First-principles data

With rev-vdW-DF2, we obtain for the reaction RuO(chd)* → Ru(chd)* + O* on Ru(10-15) precovered with 11.8 O per nm² (1.35 nm² cell, chd: 1,3-cyclohexadiene) (remark: the layer rearranges into a higher form than its reference, and a lower one may exist; the search may have missed a lower arrangement of the layer) a breaking Ru-O bond distance at the TS of 2.48 Å, a magnitude of the TS imaginary frequency with the slab atoms held fixed of 47 cm⁻¹, a total net Bader charge of the adsorbed species in the TS geometry of -0.23 e and a change in forward activation energy on including zero-point energy of -0.02 eV. With rev-vdW-DF2, we obtain for the reaction Ru(acac)(CO)2* → Ru(acac)(CO)* + CO* on Al/Ru-terminated RuAl(110) (acac: acetylacetonate) a breaking Ru-O bond distance at the TS of 2.69 Å, a magnitude of the TS imaginary frequency with the slab atoms held fixed of 171 cm⁻¹, a total net Bader charge of the adsorbed species in the TS geometry of -2.14 e and a change in forward activation energy on including zero-point energy of -0.04 eV.